{"formula": "Si(110) with a monolayer of H (one on each outermost Si atom)", "case": "etch step (*Si)(*SiH)2SiH + HF(g) → (*Si)(*SiH)SiHF + *SiH2 (HF breaking the Si-Si chain bond), 1.25 nm² supercell", "xc": "HSE06-D3(BJ)//r2SCAN+rVV10", "remark": "not checked against measurements", "energy of adsorption before reaction (negative = favourable) [eV]": -0.14, "E(product) − E(separated reactants) [eV]": -0.07}
{"formula": "α-cristobalite SiO2(101) surface with a coverage of 4.9 F/nm²", "case": "etch step (*O)3SiF + FNO(g) → (*O)2SiF2 + *ONO (FNO breaking the Si-O back bond), 1.63 nm² supercell", "xc": "HSE06-D3(BJ)//r2SCAN+rVV10 with a ωB97M-V cluster correction", "remark": "not checked against measurements", "energy of adsorption before reaction (negative = favourable) [eV]": -0.19, "E(product) − E(separated reactants) [eV]": 0.43}